aminated monoclinic HfO2(001) surface with 3.8 NH2 and 3.8 OH groups per nm² (all in bridging sites), reaction [C4H9S]* + HfCl4 → Cl* + [C4H9S]HfCl3 at a full inhibitor layer of butanethiol (bound by BuSH + NH2* → C4H9S* + NH3; 3.8 per nm²), 1.06 nm² supercell | ωB97M-V//r²SCAN+rVV10 (remark: not checked against measurements; the slab has a lower form) | ΔE, separated reactants → separated products 0.90 eV
clean TiN(100), reaction MoCl5 → MoCl4* + Cl* at a full inhibitor layer of 1,3-diisopropylimidazol-2-ylidene (bound by IiPr → C9H15N2* + ½ H2; 1.7 per nm²), 1.78 nm² supercell | r²SCAN+rVV10 (remark: not checked against measurements; its electronic state is in doubt) | reaction energy from the separated reactants to the adsorbed products -3.62 eV